Within rev-vdW-DF2, surface-bound NO on the (101̄5) facet of ruthenium (1.35 nm² surface supercell) is found to have an eΦ at an adsorbate coverage of 5.9 per nm² of 6.04 eV, an average Bader charge per adsorbate at a coverage of 5.9 nm⁻² of -0.49 e, an eΦ at an adsorbate coverage of 7.4 per nm² of 6.17 eV, an average Bader charge per adsorbate at a coverage of 7.4 nm⁻² of -0.54 e, an eΦ at an adsorbate coverage of 8.9 per nm² of 6.23 eV and an average Bader charge per adsorbate at a coverage of 8.9 nm⁻² of -0.46 e.
A full inhibitor layer of methanethiol (bound by MeSH → CH3S* + ½ H2) on pristine W(110) (1.48 nm² periodic slab, molecular surface concentration 8.1 nm⁻²) was studied in r2SCAN+rVV10 (remark: its electronic state is in doubt), where its E_vac − EF equals 2.68 eV.
Within rev-vdW-DF2, surface-bound SiCl on the (0001) facet of cobalt (0.85 nm² surface supercell) is found to have an eΦ at an adsorbate coverage of 1.2 per nm² of 5.24 eV, an average Bader charge per adsorbate at a coverage of 1.2 nm⁻² of 0.29 e, an eΦ at an adsorbate coverage of 4.7 per nm² of 5.14 eV, an average Bader charge per adsorbate at a coverage of 4.7 nm⁻² of 0.35 e, an eΦ at an adsorbate coverage of 5.9 per nm² of 5.11 eV and an average Bader charge per adsorbate at a coverage of 5.9 nm⁻² of 0.36 e.
initially clean Cu(111) after adsorption of 9.1 I atoms per nm² (surface unit cell of 0.66 nm²) was studied in RPBE//r2SCAN+rVV10 (remark: a rebuilt layer, which a real surface needn't reach; r2SCAN+rVV10 missed its lab check on level shifts), where its φ equals 6.03 eV and its work function change relative to the unmodified surface equals 1.37 eV.
Within rev-vdW-DF2, an adlayer of NiCp on Ni/Si-terminated NiSi(111) (1.16 nm² surface supercell) is found to have an eΦ at an adsorbate coverage of 0.9 per nm² of 4.37 eV, an average Bader charge per adsorbate at a coverage of 0.9 nm⁻² of -0.25 e, an eΦ at an adsorbate coverage of 1.7 per nm² of 4.14 eV, an average Bader charge per adsorbate at a coverage of 1.7 nm⁻² of -0.30 e, an eΦ at an adsorbate coverage of 2.6 per nm² of 4.07 eV and an average Bader charge per adsorbate at a coverage of 2.6 nm⁻² of -0.33 e.
Within rev-vdW-DF2, an adlayer of CH3 on Si-terminated tetragonal MoSi2(112) (1.24 nm² cell) (remark: the surface itself rearranges) is found to have an eΦ at an adsorbate coverage of 6.5 per nm² of 4.03 eV, an average Bader charge per adsorbate at a coverage of 6.5 nm⁻² of -0.66 e, an eΦ at an adsorbate coverage of 8.1 per nm² of 3.82 eV, an average Bader charge per adsorbate at a coverage of 8.1 nm⁻² of -0.66 e, an eΦ at an adsorbate coverage of 9.7 per nm² of 4.06 eV and an average Bader charge per adsorbate at a coverage of 9.7 nm⁻² of -0.65 e.
An isolated [100] wire in vacuum, 0.87 nm in diameter, of cubic Ag (Fm3̄m) (14-atom repeat unit) was studied in r2SCAN (remark: this method missed its lab check on elements' work functions), where its electron work function equals 3.88 eV.
Within r2SCAN+rVV10, Zn single atom on freestanding graphene with a one-hexagon pore whose 6 edge atoms are singly passivated by F (adsorption configuration, supercell of 72 atoms excluding the adatom) is found to have a work function on the side with the atom of 4.41 eV.
initially clean Pd(110) after adsorption of 9.3 Cl atoms per nm² (surface unit cell of 0.86 nm²) was studied in RPBE//r2SCAN+rVV10 (remark: a rebuilt layer, which a real surface needn't reach; its electronic state is in doubt; r2SCAN+rVV10 missed its lab check on level shifts; r2SCAN+rVV10's magnetism here may be an artefact), where its φ equals 5.78 eV and its work function change relative to the unmodified surface equals 1.23 eV.
Within RPBE//r2SCAN+rVV10, initially clean Al(111) after adsorption of 3.6 H atoms per nm² (surface unit cell of 0.83 nm²) (remark: r2SCAN+rVV10 missed its lab check on level shifts) is found to have a φ of 4.20 eV and a work function change relative to the unmodified surface of 0.18 eV.
an adlayer of CH3CH(CH2)CH3 on Al-terminated Al3Ta(110) (1.4 nm² cell) was studied in rev-vdW-DF2, where its eΦ at an adsorbate coverage of 2.9 per nm² equals 4.43 eV, its average Bader charge per adsorbate at a coverage of 2.9 nm⁻² equals -0.71 e, its eΦ at an adsorbate coverage of 3.6 per nm² equals 4.43 eV, its average Bader charge per adsorbate at a coverage of 3.6 nm⁻² equals -0.71 e, its eΦ at an adsorbate coverage of 4.3 per nm² equals 4.46 eV and its average Bader charge per adsorbate at a coverage of 4.3 nm⁻² equals -0.70 e.
initially bare Mo(110), after adsorbing 10.7 Cl per nm² (0.84 nm² cell) was studied in r2SCAN+rVV10 (remark: this method missed its lab check on level shifts), where its φ equals 5.34 eV and its work function change relative to the unmodified surface equals 0.68 eV.